{"formula": "monoclinic Pt3IrSi4", "sg": "Pm, #6", "case": "substitutional gallium impurity at the silicon site (site 1 of 4), doped with 25% gallium", "xc": "r²SCAN", "a-axis lattice constant [Å]": 5.495, "unit-cell parameter b [Å]": 3.575, "lattice parameter c [Å]": 6.144, "average nearest-neighbor distance at the 8-coordinate dopant site [Å]": 2.624, "volume change per atom [%]": 1.734}
{"formula": "YbTe (ytterbium telluride)", "case": "(001) thin film, slab thickness of about 12 Å", "xc": "PBEsol", "a-axis lattice constant [Å]": 4.355, "mean nearest-neighbor separation [Å]": 3.044, "z_max − z_min of the atomic positions [Å]": 9.519}
{"formula": "trigonal NbTaN2", "sg": "P3m1, #156", "case": "substitutional molybdenum impurity at the tantalum site (site 3 of 3), doped with 16.7% molybdenum", "xc": "r²SCAN", "a-axis lattice constant [Å]": 2.958, "lattice parameter c [Å]": 16.79, "average nearest-neighbor distance at the 6-coordinate dopant site [Å]": 2.180, "volume change per atom [%]": -0.424}
{"formula": "trigonal In2Zn3Te6", "sg": "P3m1, #156", "xc": "rVV10", "a-axis lattice constant [Å]": 4.404, "lattice parameter c [Å]": 21.36}
{"formula": "rhombohedral Sb2Te3 (antimony telluride)", "sg": "R-3m, #166", "xc": "PBE+D3(BJ)", "a-axis lattice constant [Å]": 4.273, "lattice parameter c [Å]": 29.79, "mass density [g/cc]": 6.622, "mean nearest-neighbor separation [Å]": 3.035, "average distance from Sb to its 6 nearest neighbors [Å]": 3.078, "experimental value": "a = 4.252 Å (trigonal), density = 6.511 g/cm³ (tellurantimony, calculated from cell, X-ray)"}
{"formula": "hexagonal MoTaS4", "sg": "P-6m2, #187", "case": "substitutional niobium impurity at the molybdenum site, 1 out of 4", "xc": "PBE+D3(BJ)", "a-axis lattice constant [Å]": 3.252, "lattice parameter c [Å]": 11.97, "average nearest-neighbor distance at the 6-coordinate dopant site [Å]": 2.452, "volume change per atom [%]": 1.199}
{"formula": "CdHgZn2Se2Te2", "sg": "Pm", "xc": "PBEsol", "a-axis lattice constant [Å]": 7.434, "unit-cell parameter b [Å]": 4.308, "lattice parameter c [Å]": 7.448, "lattice angle β of the conventional cell [degrees]": 109.5}
{"formula": "orthorhombic W2GeSi3", "sg": "Amm2, #38", "xc": "PBEsol", "a-axis lattice constant [Å]": 4.567, "unit-cell parameter b [Å]": 4.571, "lattice parameter c [Å]": 7.910, "mass density [g/cc]": 10.55, "mean nearest-neighbor separation [Å]": 2.608, "shortest interatomic distance [Å]": 2.588}